{"compound": "NaTlAs4O12", "space_group": "C2/m, #12", "method": "r2SCAN+rVV10", "magnetic moment per atom [μB/atom]": 0.0}
{"compound": "Sr14Sn3As12", "space_group": "R3", "method": "r2SCAN+rVV10", "magnetic moment per atom [μB/atom]": 0.0}
{"compound": "CrTiMoO8", "space_group": "P2_1/m, #11", "method": "r2SCAN+rVV10", "magnetic moment per atom [μB/atom]": 0.0}
{"compound": "Mg2CdZnSe4", "space_group": "I-42m, #121", "method": "r2SCAN+rVV10", "magnetic moment per atom [μB/atom]": 0.0}